The (100) surface of Cd₄ZnTe₅ in Imm2, #44 (6.9 Å film) was studied in DFT-PBEsol, where its electron affinity equals 3.61 eV. Within PET-OMat-S (machine-learned potential), the neutral C interstitial (Cᵢ) in Nb₅Te₄ in I4/m, #87 (27-atom cell, Te-rich) is found to have an E_form of 1.51 eV. Th₂Ga in I4/mcm, #140 was studied in DFT-PBEsol, where its formation energy per atom equals -0.38 eV per atom. Within DFT-PBE, NaTl-type LiCd is found to have a calculated VBM–CBM gap of 0.00 eV. Within DFT (LDA), the (100) surface of Y₂BiO₂ in I4/mmm, #139 (5.8 Å film) (remark: doubtful) is found to have a density of states within about 0.2 eV of the Fermi energy of 0.258 states/eV per atom. A Te-for-Se substitution (Te_Se) (next to 3 Nb) in NbMoSe₄ in P6̄m2, #187 (1 in 16) was studied in GFN1-xTB (tight binding) (remark: doubtful: it relaxed to a cell whose proportions differ from the given one's by over 8%), where its density of states within about 0.4 eV of the Fermi energy equals 0.533 states/eV per atom. Within PET-OMat-S (machine-learned potential), Hf₂CoNi₃Si₄ in Cm, #8 is found to have a Hill-averaged shear modulus G_H of 69.84 GPa and a Young's modulus E in the Hill approximation of 185.1 GPa. The (112̄0) surface of Si₂CGe in P3m1, #156 (6.9 Å film) was studied in DFT-PBE, where its electron affinity equals 4.29 eV. An In-for-Mo substitution (In_Mo) (site 1 of 3) in NbMo₃S₈ in Pmm2, #25 (1 in 6) was studied in PBE+D3(BJ), where its density of states within about 0.4 eV of the Fermi energy equals 0.491 states/eV per atom. Within SevenNet-l3i5 (machine-learned potential), SnO2 in I4/m is found to have a formation energy per atom of -1.57 eV per atom. In experiments on SnO2 (rutile, P42/mnm), the formation enthalpy is -138.8 kcal/mol. Within rev-vdW-DF2, a sheet of Ge2NI in Pmn21 (2 layers) is found to have an energy of cleavage of 0.32 J m⁻². Within MACE-MPA-0 (machine-learned potential), the (100) surface of W2MoSi6 in C2/m (7.8 Å film) is found to have a specific surface energy of 2.31 J m⁻².